When an O atom (neighbours Ga at 1.83 Å (which has 4 O), Ga at 1.85 Å (4 O), Zn at 1.97 Å (4 O)) in a-InGaZnO4 (cooling rate 3 K/ps) (defect-free quenched configuration #3) is calculated with LAK ΔSCF on r²SCAN geometries (remark: not checked against measurements; a learned potential made the glass), the O 1s chemical shift in binding energy, referenced to the average of all O sites in the defect-free film is 0.61 eV.